Simulation summary

formula; case; functional; remark; TS3 electronic energy (Si-N bond breaks, vs. free reactants) [kJ/mol]; electronic energy of the exit-channel complex relative to the separated-reactant asymptote [kJ/mol]
Si–N bond cleavage by aqueous H₂PO₄⁻ in the silicon nitride cluster model Si(NHSiH₃)(NH₂)₂-NHSiH₃; associative attack at 1 molar etchant, with 3 more water molecules included explicitly; ωB97M-V/SMD//B3LYP-D4; this method missed its lab check; -65.2; -106.2
aqueous reaction of OH⁻ and N(CH₃)₄⁺ with Si(NHSiH₃)(NH₂)₂-NH₂ (a model cluster for Si3N4) that breaks the Si–N bond; associative mechanism, 3 additional explicit waters, preformed etchant complex at 1 mol/L; ωB97M-V/SMD//B3LYP-D4; this method missed its lab check; -50.6; -108.2